Calculated properties

1. lithium dihydrogen arsenate (LiH2AsO4) in Pna2_1, no. 33, (100) surface, top layer H (out of LiH2), then O, O, As, 2 O, LiH2, LiH (out of LiH2) and O, from the bulk band edges: r²SCAN IP 7.9 eV